{"compound": "Ba contact on InGaAs2(110)", "method": "r2SCAN with HSE06 band edges", "remark": "this method failed a lab check: a barrier's change between two contacts on one III–V crystal; this method failed a lab check: a barrier's change between two nitrides or other such compounds on Si or Ge", "φBn [eV]": -0.26, "φBp [eV]": 0.78}
{"compound": "cubic PtAl(100)/cubic Sc4C3(100) contact", "method": "r2SCAN+rVV10 with HSE06 band edges", "remark": "this method failed a lab check: a barrier's change between two metals on one substrate", "φBn [eV]": 0.61, "φBp [eV]": 0.36}
{"compound": "face-centered cubic Pt(111)/monoclinic Cu2SiS3(010) contact", "method": "r2SCAN+rVV10 with HSE06 band edges", "remark": "this method failed a lab check: a barrier's change between two metals on one substrate", "φBn [eV]": 1.42, "φBp [eV]": 1.09}
{"compound": "cubic ZrRu(111)/orthorhombic CoAsS(010) contact", "method": "r2SCAN+rVV10 with HSE06 band edges", "remark": "this method failed a lab check: a barrier's change between two metals on one substrate", "φBn [eV]": 0.86, "φBp [eV]": 0.92}
{"compound": "LaPd5 contact on ZnO(10-10)", "method": "r2SCAN with HSE06 band edges", "remark": "this method failed its lab check", "φBn [eV]": -0.09, "φBp [eV]": 2.59}
{"compound": "P-6m2 TaN(10-10) on P21/c As2Se3(010)", "method": "r2SCAN+rVV10 with HSE06 band edges", "remark": "this method failed a lab check: a barrier's change between two metals on one substrate", "φBn [eV]": 1.30, "φBp [eV]": 0.67}
{"compound": "SrF2(111)/W(110) interface", "method": "r2SCAN+rVV10 with HSE06 band edges", "φBn [eV]": 3.06}
{"compound": "Mg3La contact on GaN(000-1)", "method": "r2SCAN with HSE06 band edges", "remark": "this method failed its lab check", "φBn [eV]": -0.63, "φBp [eV]": 3.78}
{"compound": "I41/amd Sn(110) on P21/m V2O5(001)", "method": "r2SCAN+rVV10 with HSE06 band edges", "remark": "this method failed a lab check: a barrier's change between two metals on one substrate", "φBn [eV]": 0.29, "φBp [eV]": 2.54}
{"compound": "MoNi3 on 4H-SiC(000-1)", "method": "r2SCAN with HSE06 band edges", "remark": "this method failed its lab check", "φBn [eV]": 1.41, "φBp [eV]": 1.72}
{"compound": "MgF2(100)/Al(111) interface", "method": "r2SCAN+rVV10 with HSE06 band edges", "φBn [eV]": 2.06}
{"compound": "CuAu-I-type MnPt(001)/stannite-type Ag2ZnSnS4(001) contact", "method": "r2SCAN+rVV10 with HSE06 band edges", "remark": "this method failed a lab check: a barrier's change between two metals on one substrate", "φBn [eV]": -0.25, "φBp [eV]": 1.58}
{"compound": "Ni_Ti at the TiSi(101)/Si(001) interface", "system": "impurity sheet density 1.69×10¹⁴ cm⁻²", "method": "DFT-r2SCAN", "remark": "another sort of site lies lower; a lone dopant may differ; an idealized interface; this method failed its lab check", "ΦBn [eV]": 0.54, "Schottky barrier height for holes [eV]": 0.24}
{"compound": "cubic Co2MnSi(110)/orthorhombic inverse perovskite Sr3SiO(100) contact", "method": "r2SCAN+rVV10 with HSE06 band edges", "remark": "this method failed a lab check: a barrier's change between two metals on one substrate", "φBn [eV]": 0.82, "φBp [eV]": -0.14}
{"compound": "cubic TiN(100)/tetragonal KN3(001) contact", "method": "r2SCAN+rVV10 with HSE06 band edges", "remark": "this method failed a lab check: a barrier's change between two metals on one substrate", "φBn [eV]": 1.09, "φBp [eV]": 4.43}
{"compound": "C substituting for Si at the Er3Si5(0001)/Si(111) interface", "system": "impurity sheet density 1.3×10¹⁴ cm⁻²", "method": "DFT-HSE06", "remark": "another sort of site lies lower; an idealized interface; the same calculation in r2SCAN failed its lab check", "ΦBn [eV]": 0.21, "Schottky barrier height for holes [eV]": 0.94}
{"compound": "Fd-3m TiW(100) [bcc (100)] on P63mc CdSe(10-10)", "method": "r2SCAN+rVV10 with HSE06 band edges", "remark": "this method failed a lab check: a barrier's change between two metals on one substrate", "φBn [eV]": 0.04, "φBp [eV]": 1.42}
{"compound": "NiB contact on BP(001)", "method": "r2SCAN with HSE06 band edges", "remark": "this method failed its lab check", "φBn [eV]": 1.17, "φBp [eV]": 0.78}
{"compound": "Sr-ended SrHfO3(101)/Os(0001) interface", "method": "r2SCAN+rVV10 with HSE06 band edges", "φBn [eV]": 3.35}
{"compound": "WB2 contact on 4H-SiC(0001)", "method": "r2SCAN with HSE06 band edges", "remark": "this method failed its lab check", "φBn [eV]": 1.21, "φBp [eV]": 1.93}
{"compound": "hexagonal Ta2GaC(0001)/orthorhombic MgGeN2(010) contact", "method": "r2SCAN+rVV10 with HSE06 band edges", "remark": "this method failed a lab check: a barrier's change between two metals on one substrate", "φBn [eV]": 1.10, "φBp [eV]": 3.07}
{"compound": "bcc Cr(100)/cubic InSb(100) contact", "method": "r2SCAN+rVV10 with HSE06 band edges", "remark": "this method failed a lab check: a barrier's change between two metals on one substrate", "φBn [eV]": -0.29, "φBp [eV]": 0.38}
{"compound": "RhSi contact on Si(111), with Ga segregation", "method": "r2SCAN with HSE06 band edges", "remark": "this method failed its lab check", "φBn [eV]": 0.68, "φBp [eV]": 0.44}
{"compound": "Fm-3m NbC(100) on Fd-3m MgRh2O4(100)", "method": "r2SCAN+rVV10 with HSE06 band edges", "remark": "this method failed a lab check: a barrier's change between two metals on one substrate", "φBn [eV]": 1.58, "φBp [eV]": 1.53}